crystal & symmetry & system & functional & remark & result \\
\hline
Al4Sb3As & P-43m & I on Sb's site, an ordered alloy & r2SCAN+rVV10 with HSE06 band edges & spin-orbit coupling matters here, and is left out; a charge may not be stable & (+2/+1) defect level above the top of the valence band 1.15 eV; (+2/+1) defect level below the bottom of the conduction band 0.27 eV; (+1/0) defect level above the top of the valence band 1.24 eV; (+1/0) defect level below the bottom of the conduction band 0.19 eV \\
formation of Zn(CH$_2$)(CH$_3$) and OH from Zn(CH$_3$)$_2$ and a free O atom via gas-phase abstraction & - & - & r2SCAN-D4//ωB97X-D3(BJ) & - & 298 K reaction enthalpy -33.8 kJ/mol \\
near-interface hydrogen interstitial in a-HfO$_2$/ML-WS$_2$ & - & 0.4 Å from interface 1 on the monolayer WS$_2$ side, q = +1: bonded to 1 O, q = -1: bonded to 1 Hf & TASK & one site in one model; a metastable level in HSE06; its depth differs with its charge; the same calculation in HSE06 missed its lab check & CTL (0/-1) referenced to the VBM of single-layer WS$_2$ 0.52 eV \\
Al$_3$Ti(110) slab with one Rh atom substituted at the Ti site 1.3 Å below its Al-terminated surface & - & - & RPBE on rescaled rev-vdW-DF2 geometries & the same calculation in rev-vdW-DF2 missed its lab check on pure metals & Rh_Ti defect formation energy with chemical potentials from solid Rh and solid Ti -0.39 eV; ΔE$_{seg}$ (this site minus the equivalent site at 4.0 Å depth) 0.14 eV \\
gas-phase protolysis Ru(dmpd)2 + HI → Ru(dmpd)I + Hdmpd & - & Hdmpd: 2,4-dimethyl-1,3-pentadiene, dmpd: 2,4-dimethylpentadienyl & PW6B95-D3(BJ)//ωB97X-D3(BJ) & the same calculation in ωB97M-V missed its lab check on activation energies & enthalpy change at 298 K from the separated reactants to the singlet activated complex of step 2 of 2 -1.9 kJ/mol \\
ZB GaAs & - & (C$_{\mathrm{As}}$ + V$_{\mathrm{As}}$) complex, charge -1, spin 1/2, about C1 symmetry, nucleus: Ga with 3 As at 2.48 to 2.49 Å, with the most spin & PBEsol on HSE06 geometries & this charge is never the stable one; the isotropic part lacks core polarization & A$_{iso}$(⁶⁹Ga) 1656 MHz; anisotropic part (A∥ − a$_{iso}$)/2 of the ⁶⁹Ga hyperfine interaction 54.7 MHz \\
AlClF$_2$ on aluminum-terminated D0₂₃-structured ZrAl$_3$(110) & - & - & rev-vdW-DF2 & this method missed its lab check on binding energies & harmonic Gibbs free energy of adsorption at 10 Pa and 200 °C -1.01 eV; harmonic Gibbs free energy of adsorption at 10 Pa and 300 °C -0.75 eV; harmonic Gibbs free energy of adsorption at 10 Pa and 400 °C -0.49 eV \\
clean Si(001)-(2×1) capped with a single atomic layer of As & - & neutral S atom on Si's site, surface supercell of 2.36 nm² & RPBE//r2SCAN+rVV10 & r2SCAN+rVV10 missed its lab check; may include the trapping of the dopant's carrier; the dopant has lost some of that site's bonds & segregation energy from layer 9 to layer 4 (between dimer rows), negative if favorable 0.01 eV \\
the gas-phase dissociative ionization e⁻ + S(NHMe)(NEtMe) → S(NEtMe) + NHMe⁺ (rearranged) + 2 e⁻ & - & - & ωB97M-V//ωB97X-D3(BJ) & not checked against measurements & thermochemical threshold E$_{th}$(0 K) 8.20 eV \\
unmodified aluminum (111) & - & ordered monolayer of the thiol C18H38S (R-SH → RS* + ½ H2, R = octadecyl), molecular coverage 4.15 nm⁻², 2 per periodic cell & r2SCAN+rVV10 on rev-vdW-DF2 geometries & not checked against measurements; a thicker slab binds a little more weakly & energy of reaction per attached molecule starting from the unfunctionalised substrate and the gas (negative if downhill) -2.55 eV \\
beta-Si3N4 & P63/m & C on Si's site next to C on Si's site, net spin 1 μB at charge -1 and 0 μB at charge -2, in a metastable form at charge -2 & HISS & one charge is never the lowest (negative U); such barriers missed their lab check, and real ones can be far lower & electron capture barrier E$_b$ (classical, CCD, initial charge state q = -1) 0.16 eV; Marcus electron-capture barrier, q = -1 0.03 eV \\
the first intermediate in the aqueous cleavage of the Ta-O bond of TaO(OH)2-OTaO(OH)2 (a cluster model of Ta2O5) by HF2⁻ & - & 2 further explicit waters, etchant at 1 mol/L, a path on which the metal first binds the new group; at this point: with the bond whole and a new group other than water on the metal & ωB97M-V/SMD//B3LYP-D4 & - & Ta-O Wiberg bond order (bond to the leaving group) 0.94; IAO-derived charge of the tantalum center 2.02 e; IAO-derived partial atomic charge on the O being displaced -0.81 e; Wiberg bond index (WBI) for the new Ta-F bond 0.61 \\
Sb atom occupying an Nb site in amorphous Ni$_{60}$Nb$_{40}$ & - & averaged over sites & r²SCAN & this method missed its lab check; a learned potential made the glass; only 1 site gave a value; sites were chosen for an easy hop of the host's atom & activation energy offset from niobium self-diffusion by vacancy hopping (migration energy difference minus vacancy binding energy) -0.34 eV \\
Sn_Cu substitutional defect at the coincidence interface of θ-CuAl$_2$(001) terminated by Al and two graphene layers & - & substituting for Cu 1.7 Å from the interface plane, one solute atom per 1.08 nm², matched at 3:20 surface cells, rotated by 15°, graphene strained by 3.5% and -0.4% & r2SCAN+rVV10 & not checked against measurements; an idealized interface, with no sites tried inside the graphene & E$_{seg}$ relative to a substitutional site in bulk CuAl$_2$ (negative if bound) -1.16 eV \\
tetragonal (P42/nmc) HfO2 with Sr on 3.12% of the cation sites, compensating vacancies on 1.56% of the O sites and uncompensated vacancies on 1.56% of the O sites & - & stress-free, one quasi-random Hf31SrO62 cell & r2SCAN+rVV10 & not checked against measurements; the tetragonal cell is distorted, and is tetragonal only on average & shortest axis of the pseudocubic unit cell 5.079 Å; intermediate pseudocubic lattice parameter 5.080 Å; longest pseudocubic lattice constant 5.145 Å \\
HfZrO4 & Pc & La on Zr's site next to Ta on Hf's site, an ordered alloy, in its lowest form at each charge & HSE06 & not checked against measurements & ΔE$_f$ (q = 0) at a hydrostatic volume change ΔV/V$_0$ = -1.5% 208 meV; ΔE$_f$ (q = 0) at a hydrostatic volume change ΔV/V$_0$ = +1.5% -209 meV; formation energy at -2% (001) biaxial strain relative to the unstrained crystal, q = 0 373 meV; formation energy at +2% (001) biaxial strain relative to the unstrained crystal, q = 0 -394 meV; ΔE$_f$ (q = 0) at -1% strain under uniaxial stress along [100] 57 meV; ΔE$_f$ (q = 0) at +1% strain under uniaxial stress along [100] -59 meV \\
an O dangling bond (backed by two Al) near the interface of amorphous Al2O3 on monolayer MoS2 & - & 1.7 Å into the amorphous Al2O3 from interface 1, total charge 0, reaction: O-H + H′2 → O-H′ + HH′ & RPBE & one path at one site in one model; an end point may not be fully relaxed; more than one step, with one saddle converged; not checked against measurements & TS energy vs. isolated neutral passivated site + H$_2$(g) 1.49 eV \\
Rh(111)/bcc Ta(110) CSL heterointerface containing Mn & - & 0.75 nm² of interface per solute atom, supercell with 6:5 surface cells, rotation angle 19.5°, in-plane strains in Ta of -0.4% and -2.4% & RPBE & the same calculation in r2SCAN missed its lab check; an idealized interface, with no sites tried inside the Ta; the conductor would break within itself first & solute-induced change in the work of separation per solute atom in the Rice-Wang model, solute on the Ta side after fracture (negative = embrittling) 0.95 eV \\
NbAl3 & I4/mmm & Ge on Nb's site, rich limits set by the pure elements or spontaneous vacancies, ignoring other compounds & r²SCAN & not checked against measurements & defect formation energy of dissolved Ge, Nb-rich chemical potentials, bulk Ge reference 4.49 eV; defect formation energy of dissolved Ge, Al-rich chemical potentials, bulk Ge reference 2.56 eV \\
V_O near the interface of amorphous HfO$_2$ deposited on monolayer WSe$_2$ & - & d = 4.6 Å from interface 1 into a-HfO$_2$, local coordination 4 × Hf & HISS & one site in one model; a lower structure may be missing; the same calculation in HSE06 missed its lab check & U_eff = E(q+1) + E(q−1) − 2E(q) at q = +1 -0.33 eV \\
hydroxylated m-HfO$_2$(-111) slab with 2.3 singly coordinated and 2.3 bridge-bonded OH groups per nm² of surface & - & Cl atom (bonded to Si) of intact adsorbed SiCl2, 0.76 nm⁻² coverage & r2SCAN ΔSCF on r2SCAN+rVV10 geometries & not checked against measurements; at best metastable, as a reacted form is lower & Cl 2p3/2 BE shift (reference: Cl attached to Si in SiCl$_2$ vapor) -2.37 eV; Cl 2p3/2 CLS in the initial-state approximation, relative to Cl bonded to Si in isolated SiCl$_2$ molecules -1.31 eV; final-state component ΔE$_{final}$ of the Cl 2p3/2 shift from Cl bonded to Si in SiCl$_2$ gas -1.06 eV \\
Sb-site-doped AlSb (F-43m) with 5.4×10²⁰ Te atoms per cm³ (3.12% of that sublattice) & - & periodic dopant array, charge state q = 0, cell fixed to the undoped r2SCAN+rVV10 lattice, no SOC & LAK on r2SCAN geometries & not checked against measurements & undoped-host L-valley offset E$_L$ − E$_c$ 0.216 eV; change from undoped to doped in the band-edge-referenced energy of the L conduction valley 0.005 eV; Γ-valley offset from the conduction band edge in the undoped material 0.706 eV; dopant-induced change in the offset of the zone-center conduction valley from the band edge -0.032 eV \\
monoclinic ZrO$_2$ & - & migration of the Fe interstitial, path: the lowest for long-range travel along one line, charge +3 & r²SCAN & a change of spin could lower the barrier; a rival form or path lies close; the supercell may bias an open shell's anisotropy; a doubtful electronic state; not checked against measurements & activation energy for migration under hydrostatic strain, volume change -1.5% 3.304 eV; activation energy for migration under hydrostatic strain, volume change +1.5% 3.041 eV; migration energy at -2% biaxial strain in the (001) plane 2.990 eV; migration energy at +2% biaxial strain in the (001) plane 3.218 eV; diffusion barrier under uniaxial [100] loading, strain -1% 3.131 eV; diffusion barrier under uniaxial [100] loading, strain +1% 3.204 eV \\
Ru(tmm)(CO)3 adsorbed on Al/Ru-terminated RuAl(110) & - & tmm: trimethylenemethane & rev-vdW-DF2 & a pose with a barely broken bond is lower; some starts fell apart, so it may be short-lived & longest C-C bond length in the adsorbate 1.47 Å; max. C-O bond length (adsorbate) 1.25 Å \\
cassiterite (SnO$_2$) & - & point defect Os$_{\mathrm{Sn}}$, M$_{tot}$ = 0 μ_B at q = +2, M$_{tot}$ = 1 μ_B at q = +1, metastable state at q = +1 & DD-r2SCAN + one-dimensional multiphonon theory with HSE06 coupling & a lower electronic state was found; other routes probably dominate; such values missed their lab check badly, and real capture can be far faster & direct multiphonon hole capture cross-section at room temperature, charge state +1 2.7e-24 cm² \\
In-Zn-O in the amorphous phase (In:Zn at. ratio 1:5) & - & Zn atom (bonded to 4 O at 1.89 to 2.24 Å), quenched structure 4, no defects & r²SCAN & such values missed their lab check; a learned potential made the glass & ⁶⁷Zn quadrupole coupling C_Q (eQV_zz/h) 31.7 MHz; quadrupolar asymmetry 0.51 \\
gas-phase oxidative addition Mo(EtCp)2 + CH3OH → MoH(CH3O)(EtCp)2 & - & - & r2SCAN-D4//ωB97X-D3(BJ) & the same calculation in ωB97M-V missed its lab check on activation energies & transition-state enthalpy relative to the separated reactants at 298 K for the triplet pathway 93.5 kJ/mol \\
diffusion of subsurface N toward the Si/Ti-terminated Ti$_5$Si$_3$(0001) surface & - & nitrogen overlayer of 4.2 atoms/nm² (2 per cell), most loosely bound atom migrating from its most stable interstitial site in the top 2.15 Å to its most stable adsorption site, others left adsorbed & rev-vdW-DF2 & not checked against measurements; a whole plane shifted sideways, so it may depend on the slab's size; a lower route may have been missed; rough, as the saddle is mainly a motion of other atoms & zero-point vibrational energy (ZPVE) correction to the barrier height -0.02 eV; frequency prefactor evaluated at 300 °C 8.5e+12 s⁻¹ \\
fluorinated wurtzite ZnO(10-10) with 11.9 F/nm² & - & ligand transfer F* + SiF3Cl → Cl* + SiF4, which hands Cl to a top Zn atom (originally bonded to 4 F and 1 O), cell area 1.34 nm² & r2SCAN+rVV10 & other bonds change too; the product has a lower form; the surface is metastable, as it has a lower form & zero-point contribution to the reaction energy with reactants and products both at infinite separation 0.02 eV \\
NiSi(010) slab with one S atom substituted at the Si site 3.3 Å below its Ni/Si-terminated surface & - & crystal axes b, a, c in order of increasing length & RPBE on rescaled rev-vdW-DF2 geometries & the same calculation in rev-vdW-DF2 missed its lab check on pure metals & S_Si defect formation energy with chemical potentials from gas-phase H$_2$S minus H$_2$ for S and the elemental solid for Si 1.47 eV; ΔE$_{seg}$ (this site minus the equivalent site at 5.0 Å depth) 0.04 eV \\
HI adsorbed on Al-terminated Al3Ta(110) precovered with 6.5 I per nm² & - & 1.4 nm² cell & r2SCAN+rVV10//rev-vdW-DF2 & the same calculation in rev-vdW-DF2 missed its lab check on clean surfaces; the layer has a lower arrangement that the search missed & energy of adsorption (negative = exothermic) -0.28 eV \\
Nb & Im-3m, cubic & Bi solute & RPBE on r2SCAN geometries & the same calculation in r2SCAN missed its lab check on differences between solutes & activation energy for vacancy-mediated diffusion at equilibrium, referenced to the most stable site 2.96 eV \\